{"formula": "removal of CO from gaseous CoH(CO)₃ to leave CoH(CO)₂", "xc": "PBE0-D3(BJ)//ωB97X-D3(BJ)", "remark": "not checked against measurements; the double hybrid and the other functionals disagree", "ΔE_diss(0 K) [eV]": 1.42}
{"formula": "monoclinic ZrO₂", "sg": "P2₁/c, #14", "case": "As atom occupying an O lattice site, charge +2, spin 1/2, on the O site with 3 Zr at a mean 2.09 Å, about C1 symmetry, nucleus: O with 4 Zr at 2.05 to 2.34 Å, 2.57 Å from the atom with the most spin", "xc": "DD-PBE0 on HSE06 geometries", "remark": "this charge is never the stable one", "isotropic ¹⁷O hyperfine constant A_iso [MHz]": -13.4, "anisotropic part b of the ¹⁷O hyperfine interaction (A∥ = a_iso + 2b) [MHz]": -3.67, "electric quadrupole interaction constant eQV_zz/h of O-17 [MHz]": -1.30, "local spin population from Voronoi analysis [electrons]": 0.026}